{"formula": "ordered Cd0.25Zn0.75O", "sg": "Cmcm", "case": "(110) surface", "xc": "DFT (r2SCAN)", "ionization energy [eV]": 5.56}
{"formula": "O56 Pb1 Sc16 Si15", "sg": "R-3m", "xc": "DFT (r2SCAN)", "magnetic moment [μ_B/atom]": 0.00}
{"formula": "calcite-type indium borate", "sg": "R-3c", "case": "(10-14) surface", "xc": "DFT (r2SCAN)", "surface energy [J/m^2]": 0.92}
{"formula": "Ge2 Nb3 Te5", "sg": "Pm-3m", "xc": "DFT (r2SCAN)", "volume [Å^3/atom]": 23.0}
{"formula": "Ba2Y3Te6", "sg": "C2/m", "xc": "r2SCAN+rVV10", "magnetic moment [μ_B/atom]": 0.00}
{"formula": "Na1 O3 Ru1", "sg": "P-31c", "xc": "DFT (r2SCAN)", "bulk modulus B0 [GPa]": 86}
{"formula": "zircon-type yttrium arsenate", "sg": "I41/amd", "xc": "DFT (r2SCAN)", "magnetic moment [μ_B/atom]": 0.00}
{"formula": "Cs1 Cu3 S2", "sg": "P-3m1", "xc": "r2SCAN+rVV10", "specific surface energy of the easiest face in its most favourable termination [J/m^2]": 0.34}
{"formula": "Cu2 Hf6 Li2 Os5 Sb6", "sg": "C2", "xc": "DFT (r2SCAN)", "G-modulus [GPa]": 67, "modulus of elasticity [GPa]": 176}
{"formula": "As2 Ca6 Se5 Zn2", "sg": "R-3m", "xc": "r2SCAN+rVV10", "ΔEf [eV/atom]": -1.82}
{"formula": "Li1 Sb1 Te2", "sg": "P-3m1", "xc": "r2SCAN+rVV10", "ρ [g cm⁻³]": 5.65, "energy relative to the most stable decomposition products [meV atom⁻¹]": 27, "cohesive energy [eV/atom]": 2.85}
{"formula": "Be3 Cs11 F13 Ge4", "sg": "R3", "xc": "DFT (r2SCAN)", "ρ [g cm⁻³]": 4.14, "energy relative to the most stable decomposition products [meV atom⁻¹]": 51, "cohesive energy [eV/atom]": 3.93}